| Crystal | Symmetry | Case | Functional | Remark | Result |
|---|---|---|---|---|---|
| single Mg atom inserted into the a-Si:H network at 10 at.% H | - | averaged over the lowest-energy site in each cell | r2SCAN | not checked against measurements; a learned potential made the glass | (+2/0) CTL above the VBM 0.22 eV |
| alpha-CaF2 | - | yttrium replacing calcium | HSE06 | the host's gap may be too narrow; this method missed its lab check | (+1/0) CTL above the VBM 8.85 eV; (+1/0) CTL below the CBM 0.60 eV |
| ZnInGaO4 | R3m | beryllium replacing indium | HSE06 | a charge may not be stable; the host's gap may be too narrow; not checked against measurements | (+2/+1) CTL above the VBM 0.80 eV; (+2/+1) CTL below the CBM 2.24 eV |
| Cl-adatom defect on free-standing monolayer SnS in the puckered phase | - | - | r²SCAN+rVV10 | one charge is never the lowest in HSE06 (negative U); such values missed their lab check | (+1/0) CTL above the VBM 0.57 eV; (+1/0) CTL below the CBM 1.30 eV; vacuum-referenced (+1/0) charge transition level -4.39 eV; (0/−1) CTL above the VBM 0.64 eV; (0/−1) CTL below the CBM 1.23 eV; vacuum-referenced (0/-1) charge transition level -4.31 eV |
| cubic Y2O3 | Ia-3 | chlorine replacing oxygen | HSE06 | a lower state may be missing; the carriers may be the host's own; a charge may not be stable; the host's gap may be too narrow; this method missed its lab check | (0/−1) CTL above the VBM 5.50 eV; (0/−1) CTL below the CBM 0.16 eV |
| diamond (C) | - | boron–hydrogen complex (B_C–H_i), most stable configuration of each charge state | r2SCAN | the pair may not be bound; one charge would lose its carrier to a band | (−1/−2) CTL above the VBM 4.45 eV; ∂(ε(-1/-2) − E_VBM)/∂P 4 meV/GPa; d[EC − ε(-1/-2)]/dP 1 meV/GPa |
| α-Al2O3 | - | sulfur replacing oxygen, μ_tot(q = +3) = 1 μB, μ_tot(q = +2) = 0 μB, q = +2 in a metastable atomic configuration | DD-r²SCAN | it has rearranged away from the named sites; one charge is never the lowest (negative U) | (+3/+2) CTL above the VBM 2.84 eV; (+3/+2) CTL below the CBM 7.31 eV |
| 4H-SiC | - | interstitial phosphorus atom | r²SCAN with HSE06 band edges | a lower state may be missing; an unsure finite-size correction; the host's gap may be too narrow | (+3/+1) CTL above the VBM 1.09 eV; (+3/+1) CTL below the CBM 2.04 eV |
| h-BN | P63/mmc | interstitial iron atom | HSE06 | a lower state may be missing; less sure for a partly filled d or f shell; the host's gap may be too narrow; this method missed its lab check | (+2/+1) CTL above the VBM 0.93 eV; (+2/+1) CTL below the CBM 4.58 eV; (+1/0) CTL above the VBM 3.37 eV; (+1/0) CTL below the CBM 2.14 eV |
| O substituting for Cl in an isolated β-ZrNCl monolayer | - | - | rev-vdW-DF2 | such values missed their lab check | (+2/+1) CTL above the VBM -0.63 eV; (+2/+1) CTL below the CBM 2.54 eV; vacuum-referenced (+2/+1) charge transition level -7.51 eV; (+1/−1) CTL above the VBM 0.21 eV; (+1/−1) CTL below the CBM 1.70 eV; vacuum-referenced (+1/-1) charge transition level -6.67 eV |
| beta-Si3N4 | P63/m | interstitial nitrogen, total magnetic moment 0 μB for q = +1 and 1 μB for q = 0 | HSE06 | - | (+1/0) CTL above the VBM 1.17 eV; (+1/0) CTL below the CBM 4.59 eV |
| O at an interstitial site in amorphous In-Ga-Zn oxide (In:Ga:Zn = 2:1:3 at. ratio) | - | at a site where it rests at charge 0 as a peroxide ion, with O bonded to Zn at 2.01 Å, Zn at 2.01 Å, Zn at 2.05 Å, and O bonded to Zn at 1.92 Å, In at 2.20 Å | HSE06 | a learned potential made the glass; not checked against measurements, and a related check on crystals missed; one site in one model | (0/−2) CTL above the VBM 1.37 eV |
| AlN | - | interstitial oxygen atom, most stable configuration of each charge state | HSE06 | not checked against measurements | (0/−2) CTL above the VBM 3.33 eV; ∂(ε(0/-2) − E_VBM)/∂P 4 meV/GPa; d[EC − ε(0/-2)]/dP 39 meV/GPa |
| zincblende CdS | F-43m | interstitial phosphorus atom | r²SCAN with HSE06 band edges | a lower state may be missing; an unsure finite-size correction; a charge may not be stable | (+3/+2) CTL above the VBM 0.64 eV; (+3/+2) CTL below the CBM 1.46 eV |
| intralayer S_i in freestanding 1L-WS2 (2H, biaxial strain ε = +2%) | - | - | dielectric-dependent range-separated hybrid r²SCAN | the same atoms are lower as another defect; such values missed their lab check | (+1/0) CTL above the VBM 0.61 eV; (+1/0) CTL below the CBM 1.81 eV; vacuum-referenced (+1/0) charge transition level -5.71 eV |
| isolated hafnium adatom on an unsupported 2H-MoS2 monolayer | - | - | HSE06 | the same atoms are lower as another defect; such values missed their lab check | (0/−1) CTL above the VBM 2.36 eV; (0/−1) CTL below the CBM -0.14 eV; vacuum-referenced (0/-1) charge transition level -4.02 eV |
| Te atom at an interstitial site inside a suspended 2H-WTe2 monolayer | - | - | HSE06 | the defect holds the carrier little better than the perfect sheet does; an unsure charge correction; such values missed their lab check | (−1/−2) CTL above the VBM 1.96 eV; (−1/−2) CTL below the CBM -0.43 eV; vacuum-referenced (-1/-2) charge transition level -3.04 eV |
| cubic SrTiO3 | Pm-3m | silicon replacing oxygen | r²SCAN with HSE06 band edges | the perfect host is probably unstable at 0 K; a charge may not be stable; an unsure finite-size correction; the host's gap is unsure | (+6/+4) CTL above the VBM 3.05 eV; (+6/+4) CTL below the CBM 0.28 eV |
| monoclinic Ga2O3 | - | germanium–oxygen complex (Ge_Ga–O_i), most stable configuration of each charge state | HSE06 | the pair may not be bound; its two charges lie on unlike sites or axes; not checked against measurements | (+2/+1) CTL above the VBM 1.19 eV; ∂(ε(+2/+1) − E_VBM)/∂P -12 meV/GPa; d[EC − ε(+2/+1)]/dP 58 meV/GPa |
| Si | - | gallium–platinum complex (Ga_Si–Pt_Si), total magnetic moment 1 μB for q = 0 and 0 μB for q = -1 | HSE06 | the spin is unsure | (0/−1) CTL above the VBM 0.74 eV; (0/−1) CTL below the CBM 0.40 eV |
| substitutional C on one Se site with an adjacent Se vacancy on the opposite side of free-standing monolayer 2H-WSe2 | - | - | dielectric-dependent range-separated hybrid r²SCAN | a charge is only barely stable; such values missed their lab check | (+1/0) CTL above the VBM 0.08 eV; (+1/0) CTL below the CBM 2.49 eV; vacuum-referenced (+1/0) charge transition level -5.68 eV |
| ZnO | - | interstitial nickel atom | r²SCAN with HSE06 band edges | a lower state may be missing; less sure for a partly filled d or f shell; a charge may not be stable; the host's gap may be too narrow | (+2/+1) CTL above the VBM 2.08 eV; (+2/+1) CTL below the CBM 0.46 eV; (+1/0) CTL above the VBM 2.32 eV; (+1/0) CTL below the CBM 0.23 eV |
| wurtzite GaN | P63mc | N on Ga's site, net spin 0 μB at charge +2 and 1 μB at charge +1, in a metastable form at charge +1 | r2SCAN | this method missed its lab check | (+2/+1) CTL above the VBM 0.42 eV; (+2/+1) CTL below the CBM 1.94 eV |
| O at an interstitial site in amorphous In-Ga-Zn oxide (In:Ga:Zn = 1:4:1 at. ratio) | - | at a site where it rests at charge 0 as a peroxide ion, with O bonded to Ga at 2.06 Å, In at 2.26 Å, Zn at 2.29 Å, and O bonded to Ga at 1.97 Å, In at 2.17 Å | r2SCAN | a learned potential made the glass; not checked against measurements, and a related check on crystals missed; one site in one model | (0/−2) CTL above the VBM 1.18 eV |